Computed values

K6MnF12 (No. 148) was studied in HSE06, where its computed E_gap equals 0.0 eV. Rb2CuClF3 (No. 41) was studied in r²SCAN+U, where its saturation magnetic polarisation Js equals 0.081 T. Within r²SCAN+rVV10, Na2InNpSe4 (No. 10) is found to have a Np-projected spin moment magnitude from a calculation with spin-orbit coupling of 3.49 μB and a net μ_spin (SOC) of 3.79 μB per formula unit. Within r²SCAN+rVV10, Y4BiAsTe2 (No. 10) is found to have an average Bader volume per Y atom of 16.9 Å³, an average Bader volume per Bi atom of 41.8 Å³, an average Bader volume per As atom of 35.5 Å³ and an average Bader volume per Te atom of 41.3 Å³.